At the PBE0 level, the Ca_Hf-Ta_Hf complex in monoclinic HfO2 shows a transition level above valence band (-1/-2) of 5.41 eV and a transition level above valence band (-2/-3) of 6.04 eV. According to HSE06 hybrid DFT, H_i in CaZn3O4 in Cm, No. 8 has a transition level above valence band (+1/0) of 2.98 eV and a transition level below conduction band (+1/0) of 0.04 eV. According to r2SCAN meta-GGA, the N_B-H_i complex in h-BN (remark: at or just beyond a band edge in HSE06) has a transition level above valence band (+2/+1) of -0.65 eV. At the HSE06 hybrid DFT level, Li on Mg's site in MgB2C2 in Cmce (site 8f at 0 0.22 0.49) shows a transition level above valence band (0/-1) of 0.06 eV and a transition level below conduction band (0/-1) of 1.83 eV.